DFT results

We ran WC on CuAu-ordered Ga0.5Al0.5N (P-4m2) ([110], [001] shear strain component = +1.5%) and found that its energy relative to the unstrained structure is 1.236 meV/atom and its shear component of the stress tensor is 2.381 GPa.

We ran SevenNet-0 (machine-learned potential) on GaAlP2 (P-4m2) (+1.6% uniaxial strain along [100]) and found that its energy relative to the unstrained structure is 1.390 meV/atom and its uniaxial tensile stress (negative in compression) is 1.349 GPa.

When monoclinic AgBiO2 (C2/m) (+1.2% uniaxial deformation along [001]) is calculated with LDA, the energy relative to the unstrained structure is 0.583 meV/atom and the uniaxial tensile stress (negative in compression) is 0.908 GPa.

We ran PET-MAD-S 1.6 (machine-learned potential) on orthorhombic AgCu3Ni2Sn2 (Amm2) (biaxially strained by -1.5% in the (010) plane) and found that its energy relative to the unstrained structure is 2.443 meV/atom and its mean in-plane stress σ_∥ (positive = tensile) is -1.712 GPa.

We ran GGA-PBEsol on SnGe5N8 (Pm) (+1.2% biaxial strain in the (001) plane) and found that its energy relative to the unstrained structure is 2.882 meV/atom and its mean in-plane stress σ_∥ (positive = tensile) is 3.070 GPa.

When tetragonal ordered Mg0.5Zn0.5O (P-4m2) (under biaxial strain of +1% in the (001) plane, other dimensions fixed) is calculated with rigid-ion Morse (force field), the energy relative to the unstrained structure is 1.975 meV/atom and the mean in-plane stress σ_∥ (positive = tensile) is 2.632 GPa.

When tetragonal SnSi2Ge3 (I-4m2) (biaxially strained by +2% in the (001) plane) is calculated with LDA, the energy relative to the unstrained structure is 7.407 meV/atom and the mean in-plane stress σ_∥ (positive = tensile) is 2.548 GPa.

We ran SevenNet-0 (machine-learned potential) on monoclinic ordered Sn0.25Si0.75O2 (C2) (+1.5% uniaxial deformation along [010]) and found that its energy relative to the unstrained structure is 0.351 meV/atom and its uniaxial tensile stress (negative in compression) is 0.474 GPa.

We ran SevenNet-l3i5 (machine-learned potential) on CoPt2Ni3Si6 (P4mm) (+0.5% biaxial strain in the (001) plane) and found that its energy relative to the unstrained structure is 0.313 meV/atom and its mean in-plane stress σ_∥ (positive = tensile) is 0.802 GPa.

When Mg2Zn3S4Se (R3m) (+4.5% uniaxial strain along [11-20], other dimensions held) is calculated with PET-OMat-S (machine-learned potential), the energy relative to the unstrained structure is 12.14 meV/atom and the uniaxial tensile stress (negative in compression) is 3.764 GPa.

When tetragonal ordered ZnSe0.5S0.5 (P-4m2) (biaxially strained by -1% in the (001) plane) is calculated with GGA-PBE, the energy relative to the unstrained structure is 0.912 meV/atom and the mean in-plane stress σ_∥ (positive = tensile) is -0.773 GPa.

When tetragonal Mg2ZnO3 (I4/mmm) (biaxially strained by -0.75% in the (001) plane) is calculated with GGA-PBEsol, the energy relative to the unstrained structure is 1.163 meV/atom and the mean in-plane stress σ_∥ (positive = tensile) is -2.393 GPa.

When rhombohedral PbCdTe2 (R-3m) (under biaxial strain of +1.5% in the (0001) plane, other dimensions fixed) is calculated with GGA-PBEsol, the energy relative to the unstrained structure is 4.054 meV/atom and the mean in-plane stress σ_∥ (positive = tensile) is 1.544 GPa.

We ran GGA-PBEsol on monoclinic Pd2Au3Ag (C2/m) (biaxially strained by +1% in the (001) plane) (remark: doubtful: two programs disagree under PBEsol) and found that its energy relative to the unstrained structure is 2.498 meV/atom.

We ran PBE+D3(BJ) on rhombohedral YBiTe3 (R3m) (biaxially strained by -0.8% in the (0001) plane) and found that its energy relative to the unstrained structure is 0.920 meV/atom and its mean in-plane stress σ_∥ (positive = tensile) is -0.550 GPa.

We ran rev-vdW-DF2 on trigonal ordered W0.5Mo0.5Te2 (P-3m1) (-1% uniaxial deformation along [0001]) and found that its energy relative to the unstrained structure is 0.436 meV/atom and its uniaxial tensile stress (negative in compression) is -0.497 GPa.

When CdZn2S3 (Imm2) (+1% biaxial strain in the (100) plane, other dimensions held) is calculated with PET-OMat-S+D3(BJ) (machine-learned potential), the energy relative to the unstrained structure is 2.104 meV/atom and the mean in-plane stress σ_∥ (positive = tensile) is 1.566 GPa.

When potassium nitrate phase IV (Pnma) (biaxially strained by +3% in the (001) plane) is calculated with LDA, the energy relative to the unstrained structure is 1.900 meV/atom and the mean in-plane stress σ_∥ (positive = tensile) is 0.964 GPa.

When tetragonal BaSrIrO4 (I4mm) (biaxially strained by -3% in the (001) plane) is calculated with GGA-PBEsol (remark: doubtful), the energy relative to the unstrained structure is 31.05 meV/atom.

When monoclinic sodium hydroxide (P21/m) (biaxially strained by +2.25% in the (010) plane) is calculated with CHGNet 0.3.0 (machine-learned potential) (remark: doubtful), the energy relative to the unstrained structure is 1.331 meV/atom and the mean in-plane stress σ_∥ (positive = tensile) is 0.749 GPa.

When cubic perovskite LAO (biaxially strained by +3% in the (110) plane) is calculated with GGA-PBEsol, the energy relative to the unstrained structure is 24.90 meV/atom and the mean in-plane stress σ_∥ (positive = tensile) is 12.06 GPa.

When PdNi7Si8 (Cm) (-3% biaxial strain in the (001) plane, other dimensions held) is calculated with MACE-MPA-0 (machine-learned potential), the energy relative to the unstrained structure is 29.23 meV/atom and the mean in-plane stress σ_∥ (positive = tensile) is -13.72 GPa.

We ran PET-OMAD-S (machine-learned potential) on trigonal ordered InP0.25Sb0.75 (P3m1) (biaxially strained by -1.6% in the (0001) plane) and found that its energy relative to the unstrained structure is 4.748 meV/atom and its mean in-plane stress σ_∥ (positive = tensile) is -1.482 GPa.

When monoclinic ordered In0.8Al0.2As (Cm) (-1.5% uniaxial deformation along [010]) is calculated with PET-OMAD-S (machine-learned potential), the energy relative to the unstrained structure is 1.320 meV/atom and the uniaxial tensile stress (negative in compression) is -1.073 GPa.